Simulation summary

a-InZnO (In:Zn = 1:2), Zn atom (bonded to 4 O; 3.52 Å from the defect) at interstitial H (charge -1; as H on metal; nearest metals Zn at 1.7 Å, Zn at 1.7 Å, Zn at 2.6 Å, Zn at 2.7 Å and Zn at 2.9 Å) / HSE06 on r2SCAN geometries (remark: such values missed their lab check; a learned potential made the glass; usually not the lowest form at this charge; includes a lasting rearrangement of the glass) / C_Q(⁶⁷Zn) 25.4 MHz